* K2ZnSi2O6 in C2221, N substituting for O (site 1 of 4), 1 in 24: DFT-PBEsol calculated widest band gap in the vicinity of the Fermi level 3.025 eV, calculated HOMO-LUMO gap 0.824 eV
* LaAgGa2 in Cmcm: DFT-PBEsol compression modulus 78 GPa
* Sb6SeTe8 in P3m1, Bi substituting for Te (site 7 of 8), 1 in 32: r²SCAN+D3(BJ) (remark: doubtful: two programs disagree under rVV10) c 30.67 Å
* (101̄0)-oriented MgIn₂ surface in No. 189, slab thickness = 14.5 Å: SG4 (remark: doubtful: it includes the strain energy of another functional's geometry) surface energy 0.67 J/m^2
* CaRhSiN in P4/nmm, (100) surface, 7.7 Å film: DFT-r2SCAN electron work function 3.58 eV
* (001)-oriented Zr₈Au surface in No. 139, slab thickness = 4.2 Å: DFT-PBEsol surface energy 1.55 J/m^2
* CuGeO₃ (copper germanate), neutral Va_O center (site 2 of 3) in a sheet, calculated in a cell of 30 atoms: DFT-r2SCAN (remark: not the ground state; doubtful) VBM depth below vacuum 6.49 eV
* (112̄0)-oriented Ti₂CSb surface in No. 166, slab thickness = 9.6 Å: LDA (VWN) (remark: doubtful: it includes the strain energy of another functional's geometry) surface energy 2.07 J/m^2
* Ca₂Pt₂Ge in No. 43: r²SCAN+SOC (remark: doubtful: it includes the strain energy of another functional's geometry) E_f -0.99 eV per atom
* Cr₃N₂, film with its surfaces parallel to the (0001) planes, thickness: approx. 7 Å: HSE03 calculated bandgap 0.00 eV
* BaCaSn in Pnma, (001) surface, 9.6 Å film: PBEsol+D3(BJ) VBM depth below vacuum 1.49 eV
* (101̄0)-oriented Ti₃Ni₃Ge₂Si surface in No. 189, slab thickness = 16.0 Å: BEEF-vdW electron work function 3.91 eV
* (110)-oriented TlInF₃ surface in No. 12, slab thickness = 16.7 Å: DFT-r2SCAN surface energy 0.25 J/m^2
* (112̄0)-oriented GaAl₄N₂As₃ surface in No. 160, slab thickness = 7.3 Å: DFT-PBEsol (remark: doubtful: the cells may differ in a second way, such as a distortion that only some of them made, so their differences needn't come from the stated change) electron affinity 3.75 eV
* Sb₂S₃ (antimony sulfide), 2D form: HSE03 electron affinity 3.99 eV
* (101̄0)-oriented Sc₃Rh₂PdGa₃ surface in No. 189, slab thickness = 6.2 Å: DFT-PBEsol (remark: doubtful) density of states within about 0.2 eV of the Fermi energy 0.740 states/eV per atom
* V₃Pd₂ in No. 139: TM density of states within about 0.4 eV of the Fermi energy 0.900 states/eV per atom
* La2AgCu in Pmc21, (110) surface, 3.7 Å film: DFT-PBEsol density of states within about 0.2 eV of the Fermi energy 1.457 states/eV per atom
* WSTe, Bi_Te center in a sheet, 1/12 substitution: TM (remark: doubtful) electron affinity 4.67 eV
* CoPtCu in No. 99: r²SCAN+rVV10 total magnetic moment per atom 0.70 μ_B/atom
* Nb6Mo5Mn in Immm, (001) surface, 13.4 Å film: WC density of states within about 0.2 eV of the Fermi energy 0.836 states/eV per atom
* PtAg3 in P-6m2, Mg substituting for Ag (next to 12 Ag), 16.7% Mg: DFT-r2SCAN a 2.859 Å, c 9.418 Å, doped-site bond distance d_avg, averaged over the 12 nearest neighbours 2.854 Å, relative change in volume per atom 0.564 %
* Nb₂CoNi₃ in No. 194: SevenNet-l3i5 (machine-learned potential) E_f -0.21 eV per atom
* ThNiAl in No. 189: DFT-r2SCAN a 7.017 Å, c 4.075 Å, mass density 9.109 g/cc, nearest-neighbor distance averaged over all atoms 2.744 Å, shortest nearest-neighbor distance 2.588 Å; vs measured: a = 7.08 Å (Fe2P type, along a)
* Hf₃ZrS₅Te₃ in No. 6, I_Te center (next to 2 Hf and 1 Zr), 1/6 substitution: r²SCAN+D3(BJ) (remark: doubtful: the moment doesn't fit the electron count, so bands are partly filled on this k-mesh) net spin magnetisation per cell 0.568 μB, maximum spin magnetic moment on a single atom 0.142 μB
* (101̄0)-oriented NaLiNb₂Se₄ surface in No. 164, slab thickness = 6.1 Å: DFT-PBEsol (remark: doubtful: the gap is so narrow that the bands may be crossed or inverted) calculated bandgap 0.05 eV
* (100)-oriented HfCo₂Al₅ surface in No. 139, slab thickness = 9.8 Å: N12 (remark: doubtful: it includes the strain energy of another functional's geometry) surface energy 2.30 J/m^2
* In₅P₃S₃ in No. 25: DFT-PBEsol onset of the high-absorption region (α ≥ 10/μm) 2.296 eV, reflectance (589 nm) 30.25 %, RI at 589 nm 3.415, Im(ñ) at 589 nm 0.307, RI at 193 nm 1.454, Im(ñ) at 193 nm 2.288
* Co2Ag3Cu3 in R-3m: PET-OMat-S (machine-learned potential) E_f 0.25 eV per atom
* Sr2Bi2O2Te3 in C2/m, (010) surface, 4.2 Å film: DFT-HSE06 calculated Eg (direct) 2.294 eV
* BaPtPdAl2 in Cmme, (110) surface, 4.5 Å film: DFT-PBEsol (remark: doubtful) density of states within about 0.2 eV of the Fermi energy 0.511 states/eV per atom
* BaSiTe₃ in No. 2: DFT-HSE06 (remark: doubtful: it includes the strain energy of another functional's geometry) E_f -0.87 eV per atom